## monoclinic hafnium oxide, tin–yttrium defect pair (Sn_Hf–Y_Hf), charge +1, spin 1, about C1 symmetry, nucleus: Hf with 7 O at 2.01 to 2.34 Å, 3.8 Å from the atom with the most spin
PBEsol on HSE06 geometries results
remark: the isotropic part lacks core polarization
Hf-177 isotropic HFCC: -8.84 MHz
axial part (A∥ − A_iso)/2 of the ¹⁷⁷Hf hyperfine tensor: 0.68 MHz